compound  symmetry  system  theory  remark  EA [eV]
GeSbTe$_{3}$  R$\bar{3}$, #148  2D sheet, layer count 2  optB86b-vdW  -  4.45
MgSbSe$_{2}$Br(010)  C2/m, #12  slab thickness = 7.9 Å  TASK  -  3.49
Cs$_{2}$SnCl$_{4}$Br$_{2}$(100)  I4/mmm, #139  slab thickness = 11.3 Å  HSE06  -  4.12
Mn$_{2}$GeI$_{6}$  -  neutral Mn on the Ge site (Mn$_{Ge}$) in a sheet, 36-site supercell  r²SCAN  not the ground state  3.64
GeSi2  Pmna  (001) surface, 8.3 Å film, hydrogen-capped  sX-LDA  -  3.61
CaAuBiSe3  P21/m  (100) surface, 15.1 Å film  PBEsol  -  4.37
RbTlCdSe2  C2/m  (010) surface, 8.8 Å film  HSE06  -  1.96
ordered Ge$_{0.4}$Si$_{0.6}$(110)  C2/c, #15  H-passivated thin film, t = 9.4 Å  LAK  -  3.09
CsAuH3  I4/mmm  (100) surface, 12.5 Å film  BEEF-vdW  -  2.27
LaAuSn(11$\bar{2}$0)  P6$_{3}$mc, #186  slab thickness = 4.8 Å  PBEsol  -  3.60
Ca$_{3}$InN$_{3}$(0001)  P6$_{3}$/m, #176  slab thickness = 7.5 Å  HISS+SOC  -  2.48
BaSn$_{2}$O$_{3}$(110)  C2/c, #15  slab thickness = 10.0 Å  r²SCAN  -  3.32
In2Al3P3As2  Imm2  (100) surface, 8.1 Å film  EV93  -  3.63
Y2GeCl2  R-3m  sheet, 1 layer  r2SCAN+D3(BJ)  -  4.05
Sr$_{2}$ZnO$_{2}$I$_{2}$  I4/mmm, #139  2D sheet, layer count 3  EV93  -  2.93
SrCrMn2F8  Cmmm  (010) surface, 11.1 Å film  r2SCAN+rVV10  not the ground state  2.91
ordered Mg$_{0.5}$Cd$_{0.5}$S(010)  Cm, #8  slab thickness = 8.1 Å  LDA  -  3.82
SrCaMgAsSb(100)  Cmc2$_{1}$, #36  slab thickness = 9.0 Å  TPSS  -  2.85
Ca$_{2}$SCl$_{2}$  R$\bar{3}$m, #166  2D sheet, layer count 2  PBEsol+D3(BJ)  -  3.44
LiInSi2O6  C2/c  (001) surface, 7.6 Å film  PBEsol  -  4.47
SrCaSn  -  (110)-oriented film, slab thickness of about 11 Å  r²SCAN  -  2.60
CuGaTe2  -  (110) film, about 8 Å thick  HSE06  -  3.67
lanthanum(III) selenide(001)  P2$_{1}$/m, #11  slab thickness = 8.4 Å  HISS  -  2.61
SiAs  -  sheet  HSE06  -  3.44
TlGeF$_{2}$Br  P2$_{1}$/m, #11  2D sheet, layer count 2  r2SCAN+rVV10  doubtful: the cell may not be fully relaxed  3.31
KZnP  P-6m2  (11-20) surface, 6.0 Å film  HSE06  -  2.44
germanium dioxide(100)  Pnma, #62  slab thickness = 7.2 Å  TASK  -  2.94
Pd$_{2}$S$_{3}$  Pmmn, #59  2D sheet, layer count 2  MS-B86bl  -  4.33
SrS2O6  -  Cl substituting for S in a sheet, 25% Cl  LDA  doubtful  5.66
tetragonal rubidium lithium fluoride RbLi₂F₃(100) surface  I4/mmm, #139  3.9 Å film  optPBE-vdW  -  1.74
K$_{2}$CdSbH(010)  P2$_{1}$/m, #11  slab thickness = 7.2 Å  HSE06  -  1.81
Cs$_{2}$SnCl$_{3}$Br(100)  I4mm, #107  slab thickness = 11.0 Å  PBEsol+D3  -  2.32